Simulation summary

According to DFT-r2SCAN, TaZn2Ga (space group P4/mmm, No. 123) has a total magnetic moment per atom of 0.00 μB per atom.

At the r²SCAN+rVV10 level, As2Se2S (space group P21/c) shows a total magnetic moment per atom of 0.00 μB per atom.

At the DFT-r2SCAN level, LaSbSiO6 (space group P21/m, No. 11) shows a total magnetic moment per atom of 0.00 μB per atom.

At the rev-vdW-DF2 level, PbICl (space group Pnma, No. 62) shows a total magnetic moment per atom of 0.00 μB per atom.

According to DFT-r2SCAN, NaSr3Ta4O12 (space group Im-3) has a total magnetic moment per atom of 0.00 μB per atom.

At the DFT-r2SCAN level, TaMo2S6 (space group P63/mcm) shows a total magnetic moment per atom of 0.00 μB per atom.

According to r²SCAN+rVV10, Mg2Ga2WO4(OH)2Se2 (space group P3m1, No. 156) has a total magnetic moment per atom of 0.00 μB per atom.

At the DFT-r2SCAN level, TlAsS2 (space group P-1) shows a total magnetic moment per atom of 0.00 μB per atom.

At the DFT-r2SCAN level, ScAl2N3 (space group Cmc21, No. 36) shows a total magnetic moment per atom of 0.00 μB per atom.

At the DFT-r2SCAN level, La2InF (space group P4/nmm, No. 129) shows a total magnetic moment per atom of 0.00 μB per atom.

At the r²SCAN+D4 level, Sb4O5F2 (space group P21/c, No. 14) shows a total magnetic moment per atom of 0.00 μB per atom.

At the r²SCAN+U level, Mn3PtO6 (space group Cmmm) shows a total magnetic moment per atom of 1.11 μB per atom.

At the HSE06+D3 level, Be3BrCl5 (space group Pna21) shows a total magnetic moment per atom of 0.00 μB per atom.

According to r²SCAN+rVV10, PbSi2O6 (space group C2/c, No. 15) has a total magnetic moment per atom of 0.00 μB per atom.

According to DFT-r2SCAN, NbMo2Al (space group P42/mmc, No. 131) has a total magnetic moment per atom of 0.00 μB per atom.

At the DFT-r2SCAN level, Mg2AgIn (space group P4/mmm, No. 123) shows a total magnetic moment per atom of 0.00 μB per atom.

According to DFT-r2SCAN, K3Na2LiP18 (space group P1, No. 1) has a total magnetic moment per atom of 0.00 μB per atom.

At the r²SCAN+rVV10 level, TlBiSe4 (space group P4/nbm, No. 125) shows a total magnetic moment per atom of 0.00 μB per atom.

According to DFT-r2SCAN, Sr3Ni2(CN2)N2 (space group P-4m2) has a total magnetic moment per atom of 0.00 μB per atom.

According to r²SCAN+rVV10, Li4Ca(O2)3 (space group P-6c2, No. 188) has a total magnetic moment per atom of 0.00 μB per atom.

According to r²SCAN+rVV10, IrPdPt (space group P-3m1, No. 164) has a total magnetic moment per atom of 0.00 μB per atom.

According to DFT-PBEsol, Cs6ZnTl6Sn6 (space group R-3, No. 148) has a total magnetic moment per atom of 0.00 μB per atom.

According to DFT-HSE06, Mg6ZrS8 (space group Fm-3m, No. 225) has a total magnetic moment per atom of 0.00 μB per atom.

At the r²SCAN+rVV10 level, NaAsN2 (space group I-42d, No. 122) shows a total magnetic moment per atom of 0.00 μB per atom.